chlorinated monoclinic HfO2(-111) surface at a Cl coverage of 9.2 nm⁻², reaction Hf* + 4 Cl* + CH4(g) → Hf vacancy + HfCl3(CH3)(g) + HCl(g) at a top Hf atom (originally bonded to 4 O and 3 Cl), simulation cell with a 1.31 nm² cross-section parallel to the surface; r²SCAN+rVV10 (remark: this method missed its lab check on which materials etch; includes the strain of a crowded layer; may include a rearrangement of the surface); net reaction energy per atom removed: 3.61 eV
YF3 (bulk) (Pnma), etch reaction YF3(s) + C2H6(g) → YF2(C2H5)(g) + HF(g); RPBE//r²SCAN+rVV10 (remark: only r2SCAN+rVV10 has a lab check's verdict); net reaction energy per atom removed: 5.31 eV
(10-14) MgCl2, reaction Mg* + 2 Cl* + 2 PMe3(g) → Mg vacancy + MgCl2(PMe3)2(g) at a top Mg atom (originally bonded to 5 Cl), simulation cell with a 1.56 nm² cross-section parallel to the surface; rev-vdW-DF2//r²SCAN+rVV10 (remark: not checked against measurements); net reaction energy per atom removed: 1.14 eV
fluorinated m-HfO2(-111), F areal density 18.3 × 10¹⁴ cm⁻², reaction Hf* + 4 F* + 3 HNMe2(g) → Hf vacancy + HfF(NMe2)3(g) + 3 HF(g) at a top Hf atom (originally bonded to already come out onto the surface, 6.3 Å from its site, and has 6 F), after surface restructuring, in a cell of 1.31 nm²; RPBE//r²SCAN+rVV10 (remark: r2SCAN+rVV10 missed its lab check on which materials etch; the surface has many rebuilt forms, and lower ones may exist; the surface is metastable, as it has a lower form); net reaction energy per atom removed: 4.80 eV
amorphous AlOF, reaction Al* + 3 F* + Ga(NMe2)3(g) → Al vacancy + AlF2(NMe2)(g) + GaF(NMe2)2(g) at a top Al atom (originally bonded to 4 F and 2 O), after surface restructuring, in a cell of 1.39 nm²; HSE06-D3(BJ)//r²SCAN+rVV10 (remark: r2SCAN+rVV10 missed its lab check on which materials etch; one site of one small amorphous model); net reaction energy per atom removed: 5.42 eV
α-AlF3(01-12) at the pentacoordinated surface site, reaction Al* + 3 F* + 2 CH3CN(g) → Al vacancy + AlF3(CH3CN)2(g) at a top Al atom (originally bonded to 5 F), simulation cell with a 1.92 nm² cross-section parallel to the surface; rev-vdW-DF2//r²SCAN+rVV10 (remark: not checked against measurements); net reaction energy per atom removed: 3.03 eV
SnF4 (bulk) (I4/mmm), etch reaction SnF4(s) + 3 Hacac(g) → SnF(acac)3(g) + 3 HF(g); rev-vdW-DF2//r²SCAN+rVV10 (remark: only r2SCAN+rVV10 has a lab check's verdict); net reaction energy per atom removed: 1.43 eV
LaCl3 (bulk) (P63/m), etch reaction LaCl3(s) + CH4(g) → LaCl2(CH3)(g) + HCl(g); RPBE//r²SCAN+rVV10 (remark: only r2SCAN+rVV10 has a lab check's verdict); net reaction energy per atom removed: 4.15 eV